{"formula": "Fr2AgBiBr3Cl3", "sg": "Fmm2", "xc": "PBEsol", "harmonic mean of the directional hole effective masses [m0]": 0.353, "maximum zone-centre phonon frequency ω_max of the modelled cell [1/cm]": 236.1}
{"formula": "strontium carbonate (SrCO₃)", "sg": "Imm2, no. 44", "xc": "LDA", "remark": "doubtful", "harmonic mean of the directional hole effective masses [m0]": 3.528}
{"formula": "calcium thioaluminate (CaAl₂S₄)", "sg": "R3̄m, no. 166", "xc": "rVV10", "harmonic mean of the directional hole effective masses [m0]": 0.816, "isotropic shear modulus μ (Hill approximation) [GPa]": 20.51, "modulus of elasticity (Hill average) [GPa]": 52.75, "elastic stiffness coefficient c11 [GPa]": 92.42, "elastic stiffness coefficient c12 [GPa]": 36.86}
{"formula": "ordered In₁.₅Al₀.₅Se₃", "sg": "Cm, no. 8", "xc": "r2SCAN+D3(BJ)", "harmonic mean of the directional hole effective masses [m0]": 0.826}
{"formula": "Cd1 O8 Sn3 Zn1", "sg": "Cm, no. 8", "xc": "r2SCAN+D3(BJ)", "remark": "doubtful", "harmonic mean of the directional hole effective masses [m0]": 2.256}
{"formula": "Ga2 S1 Sn1", "sg": "I4̄2d, no. 122", "xc": "TM", "harmonic mean of the directional hole effective masses [m0]": 0.140}
{"formula": "Ag1 O4 Sc1 Sr2", "sg": "P4/mmm, no. 123", "xc": "r2SCAN", "harmonic mean of the directional hole effective masses [m0]": 0.894}
{"formula": "Cd1 I6 Pb2", "sg": "C2/m, no. 12", "xc": "r2SCAN+rVV10", "harmonic mean of the directional hole effective masses [m0]": 0.808}
{"formula": "Ca2 Te4 Th1", "sg": "Cmmm, no. 65", "xc": "HLE17", "harmonic mean of the directional hole effective masses [m0]": 1.676}
{"formula": "Au1 Cd1 Na1 S2 Se2 Si1", "sg": "P1, no. 1", "xc": "PBEsol", "harmonic mean of the directional hole effective masses [m0]": 1.914}
{"formula": "Li2 O4 Rb2 Th1", "sg": "C2/m, no. 12", "xc": "rMS-RPBEl", "remark": "doubtful", "harmonic mean of the directional hole effective masses [m0]": 3.286}
{"formula": "cesium dichlorobromide (CsBrCl₂)", "sg": "P6₃/mmc, no. 194", "xc": "LDA", "harmonic mean of the directional hole effective masses [m0]": 1.760, "elastic stiffness coefficient c11 [GPa]": 15.88, "elastic stiffness coefficient c12 [GPa]": 12.19, "elastic stiffness coefficient c13 [GPa]": 9.26, "elastic stiffness coefficient c33 [GPa]": 11.54}
{"formula": "Br2 Cl1 H1 Rb4", "sg": "P2/m, no. 10", "xc": "N12-SX", "remark": "doubtful", "harmonic mean of the directional hole effective masses [m0]": 4.694}
{"formula": "CaCdZnTe2Se", "sg": "C2", "xc": "r2SCAN", "harmonic mean of the directional hole effective masses [m0]": 1.117}
{"formula": "Ge5SnN8", "sg": "R-3m", "xc": "PBEsol", "remark": "doubtful", "harmonic mean of the directional hole effective masses [m0]": 0.810}
{"formula": "Cu1 Na2 Nb1 S4", "sg": "I4̄2m, no. 121", "xc": "TASK", "harmonic mean of the directional hole effective masses [m0]": 1.857}